Computed values

EuZrF$_7$ [P2$_1$]; r2SCAN meta-GGA; F 2p PDOS per atom integrated over occupied states: 5.5; band center ε_2p − E$_{VBM}$ of occupied F states: -2.62 eV
Sc$_3$Zn$_7$Ga$_2$ [R$\bar{3}$m]; r2SCAN meta-GGA; Ga 4p PDOS per atom integrated over occupied states: 3.0; band center ε_4p − E$_F$ of occupied Ga states: -3.84 eV